[HSE06] HfO8TiV2 (space group #47): net magnetic moment μ = 0.17 μB/atom
[r2SCAN] Bi3O4ScSe2 (space group #38): electron effective mass m* = 0.52 m0
[PBEsol] GeLaNi2Si (space group #107): mean atomic volume = 16.4 Å3/atom
[rev-vdW-DF2] Ge2STe (space group #31): a = 3.949 Å, b lattice parameter = 11.03 Å, c-axis lattice parameter = 4.540 Å, mass density = 5.121 g cm⁻³, mean distance to the closest neighbouring atom = 2.592 Å, average bond length from Te to its 3 closest atoms = 2.762 Å